First-principles data

formula & symmetry & system & method & remark & axial component of the ⁴⁷Ti hyperfine tensor, (A∥ − a_iso)/2 [MHz] \\
\hline
4H-SiC & P63mc & Cl on C's site next to Ti on Si's site, 4H polytype, charge +2, spin 1/2, on the quasi-cubic site of C and the quasi-cubic site of Si, about Cs symmetry, nucleus: Ti with 4 C at 1.96 to 2.34 Å, 1 Cl at 2.42 Å and 1 Si at 2.62 Å, part of the defect and with the most spin & HSE06 & transition-metal guests' couplings missed their lab check; the orbital term is left out, and may be large & 12.2 \\
β-Ga2O3 & C2/m & Si–Ti defect pair (Si_Ga–Ti_Ga), charge +1, spin 1/2, on the Ga site with 4 O at a mean 1.84 Å and the Ga site with 6 O at a mean 2.00 Å, about Cs symmetry, nucleus: Ti with 6 O at 1.96 to 2.14 Å, part of the defect and with the most spin & PBEsol on HSE06 geometries & transition-metal guests' couplings missed their lab check; the orbital term is left out, and may be large & 11.9 \\
m-HfO2 & - & Lu–Ti defect pair (Lu_Hf–Ti_Hf), charge 0, spin 1/2, about C1 symmetry, nucleus: Ti with 7 O at 1.82 to 2.24 Å, part of the defect, 2.08 Å from the atom with the most spin & DD-PBE0 on HSE06 geometries & transition-metal guests' couplings missed their lab check; the orbital term is left out, and may be large & -0.26 \\
HfZrO4 & Pc & La on Zr's site next to Ti on Hf's site, polar orthorhombic phase, Hf and Zr in alternate (001) planes, charge -2, spin 1/2, about C1 symmetry, nucleus: Ti with 7 O at 1.92 to 2.48 Å, part of the defect and with the most spin & r²SCAN on HSE06 geometries & transition-metal guests' couplings missed their lab check; the orbital term is left out, and may be large; in a test radical the isotropic part was over 25% off the all-electron value & 14.9 \\
rutile TiO2 & - & Ti-site Pd (Pd_Ti), charge -2, spin 1, about D2h symmetry, nucleus: Ti with 6 O at 1.86 to 2.03 Å, 3.53 Å from the atom with the most spin, mean of 4 alike & r²SCAN on HSE06 geometries & hardly checked against measurements for such a metal; the orbital term is left out, and may be large; in a test radical the isotropic part was over 25% off the all-electron value & 0.32 \\
MgO & Fm-3m & Li on Mg's site next to Ti on Mg's site, charge 0, spin 1/2, about Cs symmetry, nucleus: Ti with 6 O at 1.97 to 2.13 Å, part of the defect and with the most spin & HSE06 & transition-metal guests' couplings missed their lab check; the orbital term is left out, and may be large & 17.6 \\
monoclinic ZrO2 & - & La–Ti defect pair (La_Zr–Ti_Zr), charge -2, spin 1/2, about C1 symmetry, nucleus: Ti with 7 O at 1.92 to 2.66 Å, part of the defect and with the most spin & HSE06 & transition-metal guests' couplings missed their lab check; the orbital term is left out, and may be large & -16.0 \\